First-principles data

| Formula | Symmetry | Case | Method | Result |
|---|---|---|---|---|
| monoclinic V$_{7}$W$_{2}$Mo$_{2}$ (100) surface | No. 12 | 10.8 Å film | r²SCAN | mean distance to the nearest neighbour 2.509 Å; distance between the film's outermost nuclei 10.16 Å; shortest distance between two atoms 2.321 Å |
| monoclinic CsRbAuP | No. 11 | - | HSE | computed widest gap near the Fermi level 1.392 eV; computed gap between filled and empty levels 1.392 eV |